Simulation summary

Within MACE-MPA-0 (machine-learned potential), Pt3CoGe2Si2 in Pm (remark: without LO-TO splitting) is found to have an ω_max(Γ) of 345 1/cm.

GaBN2 in P3m1 (+0.8% biaxial strain in the (0001) plane) was studied in HSE06@PBE, where its calculated direct gap Eg,dir equals 4.475 eV.

A nanosheet of BiPSeTe2 was studied in PBE, where its hole conductivity effective mass (directional harmonic mean) equals 0.316 m_e and its in-plane ⟨Y2D⟩ equals 69.73 N/m.

AsNbO4 in Pmn21, No. 31 (+2.4% uniaxial strain along [001]) was studied in PBE+D3(BJ), where its strain energy equals 0.697 meV/atom and its uniaxial stress (tension positive) equals 0.955 GPa.

A nanosheet of AsCl3 was studied in LDA, where its hole conductivity effective mass (directional harmonic mean) equals 2.646 m_e.

wolframite-type ScTaO4 in P2/c was studied in PBEsol, where its relative energy vs. the P-4m2 polymorph equals -119.6 meV/atom.

A nanosheet of ZnAl2S4 was studied in PBEsol, where its E_vac − E_VBM equals 5.07 eV.

Within PBEsol, Ba3Sc2O6 in I4/mmm (on the lattice of Ba3In2O6) is found to have a CBM effective mass of 1.08 m_e.

Pb3Zr2TiO9 in Amm2 was studied in r2SCAN (remark: doubtful), where its CBM effective mass equals 2.01 m_e.

Within PBE, a nanosheet of GeInSbTe4 (on the lattice of GeBiSbTe4) is found to have an avg. NN distance rNN of 2.976 angstrom, a vertical distance between the top and bottom atoms of 10.53 angstrom and an average In-site bond length (6 nearest neighbors) of 3.054 angstrom.

HfSn2O6 in I4/mmm was studied in PBEsol, where its E_form equals -2.22 eV per atom.

Fe3Co4Pt in Cmmm, No. 65 (+2.4% uniaxial strain along [001], other dimensions held) was studied in PBEsol, where its net spin moment equals 1.91 μ_B/atom.